Computed values

RPBE on rescaled r2SCAN geometries run on copper (Fm-3m), freestanding 0.76-nm-thick (110)-oriented thin film, slab of 6 atomic layers, ordered Cl adlayer (5.5 atoms/nm²) on the top surface finished: density of states at the Fermi energy per conductor atom = 0.330 states/(eV atom)
transition-state theory on r2SCAN+rVV10 run on 4H-polytype SiC(11-20) otherwise covered by H, reaction SiH2Cl2(g) → SiHCl2* + H* (dissociative adsorption; SiHCl2 goes to the C atom and H to the Si atom) at two bonded surface atoms (bare Si and bare C), 1.07 nm² supercell (remark: this method missed its lab check on barriers) finished: log10(rate/s⁻¹) per free site from the gas at 1 Torr, 1100 °C = 2.3, log10(rate/s⁻¹) per free site from the gas at 1 Torr, 1350 °C = 2.2, log10(rate/s⁻¹) per free site from the gas at 1 Torr, 1600 °C = 2.2, log10 of the rate constant in s⁻¹ from the adsorbed state at 1100 °C = 11.5, log10 of the rate constant in s⁻¹ from the adsorbed state at 1350 °C = 11.6, log10 of the rate constant in s⁻¹ from the adsorbed state at 1600 °C = 11.6
LAK on r2SCAN geometries run on a-In₂O₃, O atom (bonded to 4 In; 3.12 Å from the defect) at interstitial H (charge -1; as H on metal; nearest metals In at 1.8 Å, In at 2.0 Å, In at 2.5 Å, In at 3.3 Å and In at 3.7 Å) (remark: such values missed their lab check; a learned potential made the glass; usually not the lowest form at this charge) finished: ¹⁷O NMR quadrupolar coupling parameter C_Q = 2.22 MHz
r2SCAN + T-matrix and Boltzmann transport run on alpha-aluminum oxide (R-3c), substitutional F impurity at the O site, defect charge +1, conc. 1E20 cm-3, temp. 300 K, relaxation-time approx., w/o free-carrier scattering (remark: this method missed its lab check on dopants that give free carriers; the defect's scattering is probably a little low) finished: ν at 50% cumulative κL = 4.7 THz, MFP below which phonons contribute 50% of the lattice thermal conductivity = 57 nm
LAK on r2SCAN geometries run on amorphous phase of In-Ga-Zn-O with 1:1:4 cation stoichiometry, O atom (bonded to 1 In and 3 Zn; 3.68 Å from the defect) at an O vacancy holding one H (charge -1; as H on metal; the missing O was bonded to 2 Ga and 1 Zn; nearest metals Ga at 1.8 Å, Zn at 1.9 Å, Ga at 2.7 Å, Ga at 3.1 Å and Ga at 3.4 Å) (remark: such values missed their lab check; a learned potential made the glass; it may ionize in a larger cell; metals trap two of the electrons, and in HSE06 such forms are almost never as stable as charge +1) finished: ¹⁷O NMR quadrupolar coupling parameter C_Q = 3.12 MHz
PBEsol ΔSCF on r2SCAN+rVV10 geometries run on dried amorphous SiO2, with strained, exposed Si and 1.4 free OH per nm², surface O atom (bonded to H and Si, and to Al of the adsorbate; 0.3 Å below the adsorbate-free surface's top heavy atom) beside intact adsorbed AlCl3, coverage 0.69 per nm² (remark: its lab check passed, but had no case like this; one small patch, and a learned potential made the glass; the surface is metastable, as it has a lower form; at best metastable, as a reacted form is lower) finished: O 1s core-level binding energy (CLBE, from the surface's pre-adsorption vacuum level, aligned to one measured peak) = 540.31 eV, O 1s BE shift from the substrate signal = 2.14 eV
LAK on r2SCAN+rVV10 geometries run on 2H-MoSe₂ (space group P63/mmc) with Re replacing 2% of the Mo atoms (3.2×10²⁰ cm⁻³), neutral dopants periodically arranged in the layered bulk, cell fixed to the undoped r2SCAN+rVV10 one, spin-orbit interaction omitted (remark: not checked against measurements; one dopant per cell can't show mixed charge states) finished: free-electron-to-donor ratio n/ND = 1
ωB97M-V//ωB97X-D3(BJ) run on O⁺ elimination from TeOBr₂⁺ in vacuum to yield TeBr₂ (remark: not checked against measurements) finished: D(0 K) = 7.29 eV
r²SCAN run on H-for-O substitution in the Mo(110)/a-SiO₂/Mo(110) stack (excess O: 1.8 nm⁻²), N = 8.9×10¹³ cm⁻², 1.1 Å from the electrode's outermost plane at interface 1, site with 2 Mo and 1 Si bonds (remark: one site in one model; the defect moves or rebonds away from this site; includes a wider rearrangement of the stack; only its sign was checked against measurements) finished: shift in electron barrier height (positive if the EWF increases) = 0.16 eV
r2SCAN on r2SCAN+rVV10 geometries run on a-SiOCN (11 at.% H, Si₄₀O₄₀N₁₈C₁₀H₁₄ supercell), reaction Si-N + HCl → Si-Cl + H-N of one molecule with one Si-N bond, for a single 1.69 Å bond selected for its low transition-state energy, attacked Si coordinated by 2 O and 2 N, leaving N by 1 H and 2 Si at 117° and 135° to that bond (remark: barely checked against measurements; the glass is a bond-switching model; probably about 0.2 eV too low, to judge by coupled cluster on molecules; the highest of 2 saddles; the attacked bond doesn't fully break; a higher saddle may lie on the way) finished: saddle-point energy (isolated molecule + pristine glass taken as zero) = 0.52 eV, transition-state energy above the molecule's lowest state beside the bond = 0.81 eV
rev-vdW-DF2 on r2SCAN+rVV10 geometries run on one Sc atom on a free-standing pristine WS₂ monolayer with the trigonal prismatic 1H structure (remark: the same calculation in r2SCAN+rVV10 missed its lab check) finished: E_sheet + E_free atom − E_sheet+atom at the most stable site = 1.81 eV, transition-state energy for penetration relative to the free atom = 2.18 eV
r2SCAN+rVV10 run on Zr₂Al₂O₇ (amorphous), reaction Al-O + H2O → Al-OH + H-O of one molecule with one Al-O bond, local environment of one typical 1.82 Å bond: 5 O around the attacked Al, 1 Al and 2 Zr around the leaving O, whose remaining bonds make 108° and 136° with that bond (remark: this method missed its lab check on reaction energies; a learned potential made the glass; other bonds change too; the search is unsure in glasses with a metal; the attacked bond doesn't fully break) finished: ΔE_rxn (vs. free molecule + empty glass, negative = favourable) = 0.63 eV
RPBE-D3//r2SCAN+rVV10 run on pyrrole adsorbed on Si(100)-(2×1), with one H on each dimer atom, molecular adsorption, coverage 0.85 nm⁻² (remark: not checked against measurements) finished: electronic adsorption energy ΔE_ads, exothermic negative = -0.28 eV
HSE06-D3(BJ)//r2SCAN+rVV10 run on amorphous HfO₂ with 6.7×10¹⁴ OH/cm², benzaldehyde adsorbed, surface cell area 1.19 nm² (remark: not checked against measurements; one patch of a glass that a learned potential made) finished: adsorption energy for molecular (undissociated) adsorption, negative if favorable = -1.47 eV
optB88-vdW//rev-vdW-DF2 run on COOH* → CO₂* + H* on Ru(10-15) (remark: the same calculation in rev-vdW-DF2 missed its lab check) finished: transition-state energy relative to the adsorbed reactant = 0.80 eV
HSE06 on r2SCAN geometries run on amorphous Ga-Zn oxide (Ga:Zn = 5:1), Ga atom (neighbours O at 1.85, 1.85, 1.86 and 1.87 Å; nearest metal Ga at 2.75 Å; 4.58 Å from the defect) at an O vacancy (charge +1; the missing O was bonded to 3 Ga; nearest metals Ga at 1.7 Å, Ga at 1.7 Å, Ga at 1.9 Å, Ga at 3.2 Å and Zn at 3.3 Å) (remark: a learned potential made the glass; this form is never the stable one in HSE06) finished: s-projected atomic spin population (PAW sphere) = 0.004 electrons, p component of the local spin magnetization in the PAW sphere = 0.003 electrons, d-orbital spin population in the atom's PAW sphere = 0.000 electrons
r2SCAN+rVV10 run on pristine Mo(110), reaction TaCl5 → TaCl4* + Cl* at a full inhibitor layer of aniline (bound by aniline → C6H6N* + ½ H2; 2.6 per nm²), surface cell area 1.54 nm² (remark: an unconfirmed saddle; the inhibitors move aside, over an unknown barrier) finished: transition-state Ta–Cl distance (reacting atoms) = 3.95 Å, transition-state Cl–Mo distance (reacting atoms) = 3.52 Å
PBE0-D3(BJ)//ωB97X-D3(BJ) run on dissociative ionization of gaseous CBr by electron impact to form C⁺ + Br + 2 e⁻ (remark: not checked against measurements) finished: thermochemical threshold Eth(0 K) = 15.08 eV
PBE0-D3(BJ) run on the gas-phase reaction BMe2(OSiMe3) → BMe2 + OSiMe3 finished: r(B-O), leaving ligand, reactant geometry = 1.359 Å, overall Wiberg-Mayer bond order between the leaving ligand and the rest of the complex = 1.20, relaxed force constant of the bond that breaks = 615 N/m, QTAIM charge of the leaving ligand in the reactant = -0.79 e, non-ZPE-corrected dissociation energy to fragments in their unrelaxed geometries = 626 kJ/mol
HISS + transition-state theory with a kT/h prefactor run on oxygen vacancy near the a-SiO₂/a-InGaZnO₄ interface, 0.3 Å into the amorphous SiO2 from interface 1, total charge 0, reaction: the O vacancy + H2 → 2 H on its cations (remark: one path at one site in one model; may include a change elsewhere in the stack; not checked against measurements) finished: log₁₀ of the forward reaction rate (s⁻¹) including zero-point energy at 125 °C = -3.1, log₁₀ of the forward reaction rate (s⁻¹) including zero-point energy at 400 °C = 3.7, log10 kr (s⁻¹, ZPE-corrected, T = 125 °C) = -18.9, log10 kr (s⁻¹, ZPE-corrected, T = 400 °C) = -5.7
rev-vdW-DF2 run on PdAl₂ intermetallic (Fm-3m) finished: volume per atom = 17.3 Å^3/atom
r²SCAN run on Mo3Al (Pm-3n), F trapped at a vacancy of Al, F next to 5 Mo finished: lowest of the three local vibrational mode energies of F (host atoms fixed) = 35 meV, second-lowest of the three local vibrational mode energies of F (host atoms fixed) = 37 meV, highest F vibrational frequency ħω in the rigid-lattice approximation = 41 meV
r2SCAN+rVV10 run on H-precovered Al₀.₂₅Ga₀.₇₅N(0001), reaction site excepted, reaction NH3(g) + CH3* → NH2* + CH4(g) (exchange with a surface group; the molecule's H atom bonds to the surface group's C atom, and the rest of the molecule stays on the surface) at a surface Ga atom, 3/4 ML H, with an H-terminated Ga neighbour, 1.04 nm² supercell (remark: not checked against measurements; one random arrangement of the alloy) finished: barrier height referenced to the adsorbed state = 1.56 eV, ΔE‡ measured from the infinitely separated reactants = -0.53 eV, reverse activation energy from the adsorbed products = 0.18 eV
PBE0-D3(BJ)//ωB97X-D3(BJ) run on the gas-phase dissociative electron attachment e⁻ + RuF(OH) → Ru(OH)⁻ + F (remark: not checked against measurements; a ground state's spin is unsure) finished: thermochemical threshold Eth(0 K) = 4.18 eV
optB86b-vdW on r2SCAN geometries run on titanium trialuminide (I4/mmm), Ni diffusing by the vacancy mechanism, substitutional on the Al site, paired with V_Al (remark: not checked against measurements; activation energies built on it missed their lab check) finished: in-plane migration barrier, (001) plane = 1.34 eV, upper bound on the migration barrier for three-dimensional diffusion = 1.56 eV, highest transition-state energy among the impurity hops, referenced to the ground-state impurity–vacancy complex = 1.34 eV
ωB97M-V//ωB97X-D3(BJ) run on electron-impact cracking of Ru(CO)₄(PF₃) gas to Ru(CO)₄⁺ + PF₃ + 2e⁻ (remark: not checked against measurements; far from the other functionals) finished: thermochemical threshold Eth(0 K) = 8.61 eV
PBEsol on r2SCAN+rVV10 geometries run on rutile TiO₂ supercell (12 formula units) containing 1 oxygen vacancy and 2 Lu substituting for Ti, lowest-energy configuration found, zero stress, space group Pm, axes of the ideal rutile cell with a ≤ b (remark: this method missed its lab check; the rutile cell can't hold a distortion that may lower it) finished: ε∞,aa = 5.93, electronic dielectric constant ε∞ along b = 5.93, cc component of the high-frequency dielectric tensor ε∞ = 6.58
ωB97M-V//ωB97X-D3(BJ) run on the gas-phase ion-pair formation e⁻ + Ge2H4 → GeH2⁺ (as loosely held pieces) + GeH2⁻ + e⁻, parent molecule: digermene (remark: not checked against measurements; unsure, as CCSD(T) disagrees) finished: thermochemical threshold Eth(0 K) = 9.26 eV
PBE0-D3(BJ) run on gas-phase reaction SiH3N(C(CH3)(NCH(CH3)2))(CH(CH3)2) → SiH3N(C(CH3)(NCHCH3))(CH(CH3)2) + CH3 (remark: not checked against measurements) finished: ΔH_rxn at 298 K = 299.4 kJ/mol, reaction entropy at 298 K and 1 bar = 179 J/(mol K)
B2GP-PLYP-D3(BJ)//ωB97X-D3(BJ) run on gas-phase ion-pair formation e⁻ + SiI(OMe)2 → SiI(OMe)⁻ + OCH3⁺ (rearranged) + e⁻ (remark: not checked against measurements) finished: thermochemical threshold Eth(0 K) = 9.38 eV
r2SCAN+rVV10 run on free-standing (100) slab of tetragonal (P42/nmc) ZrO₂ with 10 cation layers, indices in the a, b, c = 3.6, 3.6, 5.2 Å setting, adsorbate-free (remark: not checked against measurements) finished: total energy of the corresponding bulk phase relative to the bulk m-phase (P21/c) = 60.9 meV per cation
RPBE//rev-vdW-DF2 run on atomic Zn adlayer on Rh(111), supercell area of 1.01 nm² (remark: not checked against measurements) finished: average E_ads at 1.0 adsorbates/nm², negative for exothermic adsorption = -1.21 eV, average E_ads at 15.9 adsorbates/nm², negative for exothermic adsorption = -1.46 eV, average E_ads at 18.9 adsorbates/nm², negative for exothermic adsorption = -1.13 eV